| formula | symmetry | system | theory | result |
|---|---|---|---|---|
| Hf4TiC2N3 | R3m | -1.5% uniaxial strain along [0001] | PET-MAD-S 1.6 (machine-learned potential) | V/N 11.5 A^3/atom |
| niobium tungsten oxide NbWO4 | Pmn2_1, orthorhombic | - | DFT (PBEsol) | formation enthalpy -2.29 eV per atom |